First-principles data

Formula; Symmetry; Functional; Result; observed
PdAu₂Al₂Sb; P4̄m2, No. 115; LDA; "ρ 9.622 g/cm^3; mean nearest-neighbor separation 2.664 Å; lattice parameter along the a axis 4.301 Å; lattice parameter c 6.307 Å; Al-site bond length averaged over the 4 nearest neighbours 2.667 Å"; -
GeSb₂Se₄; R3̄m, No. 166; rev-vdW-DF2; "ρ 6.114 g/cm^3; mean nearest-neighbor separation 2.793 Å; lattice parameter along the a axis 3.977 Å; lattice parameter c 37.59 Å; shortest Ge–X distance (X any atom) 2.745 Å"; -
NaMnVF₆; P4₂nm, No. 102; r²SCAN; "ρ 3.535 g/cm^3; mean nearest-neighbor separation 1.992 Å; lattice parameter along the a axis 4.848 Å; lattice parameter c 9.708 Å; Na-site bond length averaged over the 6 nearest neighbours 2.234 Å"; -
L10 FeNi; -; PBEsol; "ρ 8.830 g/cm^3; mean nearest-neighbor separation 2.471 Å; lattice parameter along the a axis 2.471 Å; lattice parameter c 3.528 Å; shortest Ni–X distance (X any atom) 2.471 Å"; "a = 2.533, c = 3.582 Å (tetrataenite, X-ray diffraction); FeNi (tetrataenite, P4/mmm): density 8.28 g/cm³"
Sn₃PtS₈; P3̄m1, No. 164; rVV10; "ρ 4.990 g/cm^3; mean nearest-neighbor separation 2.575 Å; lattice parameter along the a axis 3.709 Å; lattice parameter c 22.56 Å; S-site bond length averaged over the 3 nearest neighbours 2.575 Å"; -
Pb₂In₂Se₅; P3̄m1, No. 164; rev-vdW-DF2; "ρ 7.042 g/cm^3; mean nearest-neighbor separation 2.883 Å; lattice parameter along the a axis 4.132 Å; lattice parameter c 16.57 Å; In-site bond length averaged over the 6 nearest neighbours 2.849 Å"; -
SnGe₃O₈; C2, No. 5; PBEsol; "ρ 4.227 g/cm^3; mean nearest-neighbor separation 1.774 Å; lattice parameter along the a axis 6.955 Å; lattice parameter b 6.964 Å; lattice parameter c 7.537 Å; conventional unit-cell parameter β 90.14 deg"; -
NbTa₃O₈; P4/mmm, No. 123; PBE; "ρ 10.09 g/cm^3; mean nearest-neighbor separation 2.122 Å; lattice parameter along the a axis 3.540 Å; lattice parameter c 10.03 Å; Nb-site bond length averaged over the 8 nearest neighbours 2.224 Å"; -